DFT results

Calculations on a C-on-Si substitution paired with a C-on-Si substitution in β-silicon nitride (net spin 0 μB at charge 0 and 1 μB at charge -1, in a metastable form at charge -1) with HISS (remark: one charge is never the lowest (negative U); the pair isn't bound at some charges; this method missed its lab check) yield a transition level above valence band (0/-1) of 4.22 eV and a transition level below conduction band (0/-1) of 2.40 eV.
Calculations on a Li-on-Zr substitution in polar orthorhombic zirconia with r²SCAN with HSE06 band edges (remark: a charge may not be stable; the host's gap may be too narrow; the carriers probably lie mostly on the host's atoms) yield a transition level above valence band (+2/+1) of 0.91 eV, a transition level below conduction band (+2/+1) of 4.59 eV and a transition level above valence band (+1/0) of 1.07 eV.
With DD-RSH-CAM, we obtain for Ag at an interstitial site in ferroelectric lithium niobate (R3c, #161) (remark: a lower state may be missing; less sure for a partly filled d or f shell; the guest may have taken a host atom's site; this method missed its lab check) a transition level above valence band (+1/0) of 5.24 eV, a transition level below conduction band (+1/0) of 0.96 eV, a transition level above valence band (0/-1) of 5.68 eV and a transition level below conduction band (0/-1) of 0.52 eV.
Calculations on Ti on Ga's site next to Zn on Ga's site in beta-Ga2O3 (C2/m) (in its lowest form at each charge) with DD-r²SCAN (remark: its two charges lie on unlike sites or axes; not checked against measurements) yield a transition level above valence band (0/-1) of 4.65 eV, a pressure coefficient of the transition level's height above the valence band (0/-1) of 11 meV/GPa and a pressure coefficient of the transition level's depth below the conduction band (0/-1) of 34 meV/GPa.